First-principles data

According to rev-vdW-DF2, pyridine/Cu(111), clean surface (molecular adsorption, coverage 1.14 nm⁻²) has a shortest N-Cu bond length between adsorbate and surface of 2.08 angstrom.